Relaxed structures from a DFT study of the aqueous oxidation of the Ge-Ge bond of GeH2(GeH3)-GeH3 (a cluster model of germanium) by peracetic acid with HF; 3 further explicit waters, its parts already together, one-step oxidation

They can include metastable forms and fragments. Learned potentials proposed many of the starting structures.

The reactants' complex (2 C, 1 F, 3 Ge, 19 H and 6 O atoms, singlet), relaxed in B3LYP-D4 in a continuum of water:
31
pbc="F F F"
Ge -2.536 -2.636 -0.416
Ge -0.977 -1.085 -1.47
Ge 1.255 -2.056 -1.533
O 1 3.005 1.108
O 0.638 2.943 -0.275
C 1.357 2.027 -0.961
C 1.041 2.102 -2.422
O 2.164 1.283 -0.443
F -1.248 2.474 2.305
O -2.062 0.267 2.056
O 2.224 0.196 2.126
O -0.011 -1.351 2.26
H -2.834 -3.816 -1.365
H -3.875 -1.95 -0.068
H -1.941 -3.21 0.885
H -1.455 -0.786 -2.91
H -0.964 0.253 -0.704
H 2.213 -1.255 -2.438
H 1.176 -3.497 -2.083
H 1.859 -2.123 -0.116
H 0.13 2.787 1.549
H 1.05 1.086 -2.838
H 0.077 2.591 -2.608
H 1.839 2.686 -2.909
H 2.183 0.862 2.829
H -1.616 1.47 2.183
H -2.429 0.172 1.162
H 2.181 0.71 1.29
H 0.816 -0.805 2.194
H 0.029 -1.966 1.511
H -1.283 -0.378 2.103

A reactant or product on its own (2 C, 1 F, 11 H and 6 O atoms, singlet), relaxed in B3LYP-D4 in a continuum of water:
20
pbc="F F F"
C -1.033 0.236 2.486
C -0.39 0.953 1.338
O 0.803 1.142 1.201
O -1.325 1.391 0.47
O -0.785 2.173 -0.6
F -1.228 0.651 -2.566
O 2.288 0.761 -1.135
O 0.504 -0.889 -2.115
O -0.34 -2.339 -0.069
H -0.952 0.882 3.375
H -2.09 0.014 2.293
H -0.472 -0.689 2.681
H 1.815 1.015 -0.312
H -0.994 1.583 -1.401
H -0.083 -3.273 -0.115
H 1.257 -0.314 -1.764
H -0.337 -0.178 -2.353
H 0.208 -1.464 -1.344
H 3.123 0.365 -0.839
H 0.032 -2.019 0.769
